Simulation summary

- ordered Mg₀.₁₂₅Zn₀.₈₇₅Se [F-43m, #216], C_{Mg}, chemically ordered alloy: r²SCAN unpaired-spin count for q = +2 0.0, unpaired-spin count for q = +1 1, unpaired-spin count for q = 0 0.0, on-site magnetic moment of C in the +1 charge state, integrated over the PAW sphere 0.41 μ_B